DFT results

formula & symmetry & theory & formation energy of a 5 nm nanoparticle from MLIP-relaxed slabs (no DFT relaxation) [eV per atom] \\
\hline
hexagonal Sc$_4$C$_2$PI & P$\bar{6}$m2 & r2SCAN+rVV10, with faces that a learned potential relaxed and DFT didn't & -0.890 \\